{"formula": "cubic Ag3Ga", "sg": "#221", "xc": "OFR2", "density of states within about 0.2 eV of the Fermi energy [states/eV per atom]": 0.308}
{"formula": "tetragonal SnTi2", "sg": "#139", "xc": "N12", "density of states within about 0.2 eV of the Fermi energy [states/eV per atom]": 1.079, "Fermi velocity averaged over the Fermi surface [10⁵ m/s]": 1.828, "directionally averaged bare plasma frequency [eV]": 2.533, "ωp (basal plane) [eV]": 2.303, "bare c-axis plasma frequency ωp,c [eV]": 2.939, "direction-averaged ρλ [10⁻¹⁶ Ω m²]": 16.54}
{"formula": "hexagonal Rh2Zr", "sg": "#194", "xc": "r²SCAN+rVV10", "density of states within about 0.2 eV of the Fermi energy [states/eV per atom]": 0.518}
{"formula": "InGaPSb", "sg": "R3m", "case": "+3.6% uniaxial strain along [0001]", "xc": "HSE06", "density of states within about 0.2 eV of the Fermi energy [states/eV per atom]": 0.040, "strain-induced change in total energy [meV atom⁻¹]": 11.64, "uniaxial stress (tension positive) [GPa]": 3.771}
{"formula": "hexagonal CuAgLa2Si2", "sg": "#187", "xc": "PBEsol", "density of states within about 0.2 eV of the Fermi energy [states/eV per atom]": 0.470, "G_VRH [GPa]": 45.35, "VRH Young's modulus [GPa]": 115.8, "c11 [GPa]": 167.1, "c12 [GPa]": 56.95, "c13 [GPa]": 63.06}
{"formula": "tetragonal Al3Pt4Ti", "sg": "#139", "case": "with the lattice vectors of TiRu4Al3", "xc": "rVV10", "density of states within about 0.2 eV of the Fermi energy [states/eV per atom]": 0.453}
{"formula": "TiNbMoZn", "sg": "P4mm", "case": "-1% uniaxial strain along [001]", "xc": "N12", "density of states within about 0.2 eV of the Fermi energy [states/eV per atom]": 0.852, "Fermi velocity averaged over the Fermi surface [10⁵ m/s]": 2.868, "strain-induced change in total energy [meV atom⁻¹]": 0.877, "uniaxial stress (tension positive) [GPa]": -1.574}
{"formula": "tetragonal CuCoY2C", "sg": "#123", "xc": "HSE06", "density of states within about 0.2 eV of the Fermi energy [states/eV per atom]": 0.291}